Relaxed structures from a DFT study of these cases:
- a (111) superlattice of perovskite BaTiO3 and BaZrO3; 1 and 1 cation planes in turn, stress-free
- perovskite BaZrO3; stress-free

They can include metastable forms, forms that only their symmetry keeps from distorting, and reference structures, such as a clean host or a free molecule. Many lattices were held, and may come from another functional. Learned potentials proposed many of the starting structures, and made any amorphous part.

A crystal, started in the perovskite structure (Ba2TiZrO6), relaxed in PBEsol with the lattice free:
{"group": "Fm-3m", "cell": {"a": 8.144}, "sites": [["Ba", "8c", 0.25, 0.25, 0.25], ["O", "24e", 0, 0, 0.2573], ["Ti", "4b", 0, 0, 0.5], ["Zr", "4a", 0, 0, 0]]}

A crystal, started in the perovskite structure (Ba2TiZrO6), relaxed in r2SCAN+rVV10 with the lattice free:
{"group": "Fm-3m", "cell": {"a": 8.169}, "sites": [["Ba", "8c", 0.25, 0.25, 0.25], ["O", "24e", 0, 0, 0.2574], ["Ti", "4b", 0, 0, 0.5], ["Zr", "4a", 0, 0, 0]]}

A crystal, started in the perovskite structure (Ba2TiZrO6), relaxed in LDA with the lattice free:
{"group": "Fm-3m", "cell": {"a": 8.08}, "sites": [["Ba", "8c", 0.25, 0.25, 0.25], ["O", "24e", 0, 0, 0.2575], ["Ti", "4b", 0, 0, 0.5], ["Zr", "4a", 0, 0, 0]]}
